BaGaBO₃F₂ [P6₃/m, no. 176] was studied in G0W0 from r²SCAN, before the exciton, where its calculated G0W0 band gap without excitonic effects equals 8.72 eV. Within G0W0 from r²SCAN, before the exciton, zinc molybdate [P2/c, no. 13] is found to have a calculated G0W0 band gap without excitonic effects of 3.88 eV. delafossite silver indium oxide was studied in G0W0 from r²SCAN, before the exciton, where its calculated G0W0 band gap without excitonic effects equals 1.84 eV. Bi₂SrO₆ [P3̄1m, no. 162] was studied in G0W0 from r²SCAN, before the exciton, where its calculated G0W0 band gap without excitonic effects equals 3.10 eV. Hf₂PrF₁₁ [Ibam, no. 72] was studied in G0W0 from r²SCAN, before the exciton (remark: 4f levels left out), where its calculated G0W0 band gap without excitonic effects equals 11.21 eV. Within G0W0 from r²SCAN, before the exciton, ordered LiTa₀.₅Nb₀.₅O₃ [R3, no. 146] is found to have a calculated G0W0 band gap without excitonic effects of 5.51 eV. Ga₃SiCN₃ [Pm, no. 6] was studied in G0W0 from r²SCAN, before the exciton, where its calculated G0W0 band gap without excitonic effects equals 4.11 eV. ZnLa₂O₄ [Pnma, no. 62] was studied in G0W0 from r²SCAN, before the exciton, where its calculated G0W0 band gap without excitonic effects equals 4.79 eV.